Calculated properties

When the reaction HF(g) → HF(surface, split or whole) on initially bare Si0.5Ge0.5(100), with buckled dimers (p(2×2)), after adsorbing 4.9 HF per nm² (1.23 nm² cell) is calculated with r2SCAN+rVV10 (remark: this method missed its lab check on metals; a rebuilt layer, which a real surface needn't reach; one random arrangement of the alloy), the mean reaction energy (from zero up to this coverage) is -2.39 eV and the mean reaction energy (from 3.3 per nm² up to this coverage) is -1.69 eV.

We ran rev-vdW-DF2//r2SCAN+rVV10 on the reaction OH(surface) + HCl(g) → Cl(surface) + H2O(g) on hydroxylated monoclinic HfO₂(1̄11), with 2.3 terminal OH and 2.3 bridging OH per nm², after replacing 3.1 OH per nm² by Cl (1.31 nm² cell) (remark: not checked against measurements) and found that its mean reaction energy (from zero up to this coverage) is -0.35 eV and its mean reaction energy (from 1.5 per nm² up to this coverage) is -0.25 eV.

We ran r2SCAN+rVV10 on the reaction HI(g) → I(surface) + 1/2 H2(g) on initially clean Al(111) after adsorption of 7.3 I atoms per nm² (0.83 nm² cell) (remark: this method missed its lab check; a rebuilt layer, which a real surface needn't reach) and found that its mean reaction energy (from zero up to this coverage) is -1.34 eV.

When the reaction 1/2 H2(g) → H(surface) on Si(111), with one H on each top Si atom, after adsorbing 5.2 H per nm² (1.15 nm² cell) is calculated with rev-vdW-DF2//r2SCAN+rVV10 (remark: r2SCAN+rVV10 missed its lab check on metals; a rebuilt layer, which a real surface needn't reach), the mean reaction energy (from zero up to this coverage) is 0.11 eV and the mean reaction energy (from 3.5 per nm² up to this coverage) is -0.21 eV.

When the reaction OH(surface) + HF(g) → F(surface) + H2O(g) on β-Si3N4(0001) with 6.0 OH and 6.0 NH per nm², after replacing 2.0 OH per nm² by F (1.50 nm² cell) is calculated with HSE06//r2SCAN+rVV10 (remark: not checked against measurements; the starting surface has a lower form), the mean reaction energy (from zero up to this coverage) is -0.42 eV and the mean reaction energy (from 0.7 per nm² up to this coverage) is -0.45 eV.

We ran rev-vdW-DF2//r2SCAN+rVV10 on the reaction S(g) → S(surface) on initially bare Cu(110), after adsorbing 2.8 S per nm² (0.72 nm² cell) (remark: r2SCAN+rVV10 missed its lab check) and found that its mean reaction energy (from zero up to this coverage) is -4.91 eV.

We ran r2SCAN+rVV10 on the reaction H(g) → H(surface) on H-adsorbed β-Ga₂O₃(010) (rearranged, initially bare, 7.3 atoms/nm²) (1.37 nm² cell) (remark: not checked against measurements; a rebuilt layer, which a real surface needn't reach) and found that its mean reaction energy (from zero up to this coverage) is -2.99 eV.

We ran RPBE//r2SCAN+rVV10 on the reaction H(g) → H(surface) on initially clean Ir(111) after adsorption of 1.3 H atoms per nm² (0.76 nm² cell) (remark: r2SCAN+rVV10 missed its lab check) and found that its mean reaction energy (from zero up to this coverage) is -2.65 eV.

We ran HSE06//r2SCAN+rVV10 on the reaction OH(surface) + HCl(g) → Cl(surface) + H2O(g) on Cl-substituted GaN(0001) (8.6 OH replaced per nm², top Ga initially 75% OH-capped and 25% H₂O-capped) (1.05 nm² cell) (remark: not checked against measurements; a rebuilt layer, which a real surface needn't reach; the polar slab has an unscreened field; the starting surface has a lower form) and found that its mean reaction energy (from zero up to this coverage) is -0.27 eV and its mean reaction energy (from 5.7 per nm² up to this coverage) is 0.14 eV.

We ran rev-vdW-DF2//r2SCAN+rVV10 on the reaction 1/2 Br2(g) → Br(surface) on initially bare Ge(100), with buckled dimers (p(2×2)), after adsorbing 3.1 Br per nm² (1.28 nm² cell) (remark: r2SCAN+rVV10 missed its lab check on metals) and found that its mean reaction energy (from zero up to this coverage) is -1.76 eV and its mean reaction energy (from 1.6 per nm² up to this coverage) is -1.74 eV.

We ran r2SCAN+rVV10 on the reaction Br(g) → Br(surface) on Br-adsorbed TiN(100) (θ = 16.8 Br/nm², initially adsorbate-free surface) (0.71 nm² cell) (remark: not checked against measurements; a rebuilt layer, which a real surface needn't reach; the slab may be too thin) and found that its mean reaction energy (from zero up to this coverage) is -2.38 eV.

When the reaction HCl(g) → HCl(surface, split or whole) on silanol-terminated alpha-quartz SiO₂ (0001) surface (9.7 geminal OH/nm²) after a HCl uptake of 2.8 molecules/nm² (1.44 nm² cell) is calculated with RPBE//r2SCAN+rVV10 (remark: not checked against measurements), the mean reaction energy (from zero up to this coverage) is -0.01 eV and the mean reaction energy (from 1.4 per nm² up to this coverage) is -0.01 eV.

We ran rev-vdW-DF2//r2SCAN+rVV10 on the reaction F(g) → F(surface) on initially bare NiSi(010) surface (Pnma, shortest axis b) at an adsorbed F coverage of 3.5 nm⁻² (1.13 nm² cell) (remark: not checked against measurements; the starting surface has a lower form) and found that its mean reaction energy (from zero up to this coverage) is -5.54 eV.

When the reaction N(surface) + 3 HF(g) → 3 F(surface) + NH3(g) on initially bare AlN(101̄0), after replacing 4.3 N per nm² by 3 F each (0.93 nm² cell) is calculated with r2SCAN+rVV10 (remark: not checked against measurements; a rebuilt layer, which a real surface needn't reach), the mean reaction energy (from zero up to this coverage) is -5.72 eV and the mean reaction energy (from 3.2 per nm² up to this coverage) is -4.28 eV.

We ran r2SCAN+rVV10 on the reaction OH(surface) + 1/2 Cl2(g) → Cl(surface) + 1/2 O2(g) + 1/2 H2(g) on hydroxylated monoclinic ZrO2(-111), with 4.5 bridging OH per nm², after replacing 0.8 OH per nm² by Cl (1.33 nm² cell) (remark: not checked against measurements) and found that its mean reaction energy (from zero up to this coverage) is 0.89 eV.

When the reaction OH(surface) + HBr(g) → Br(surface) + H2O(g) on Br-substituted, OH-terminated amorphous InGaZnO₄ (rearranged, 3.4 OH nm⁻² replaced) (1.16 nm² cell) is calculated with RPA@PBEsol//r2SCAN+rVV10 (remark: not checked against measurements; a rebuilt layer, which a real surface needn't reach; one patch of a glass that a learned potential made), the mean reaction energy (from zero up to this coverage) is -0.78 eV.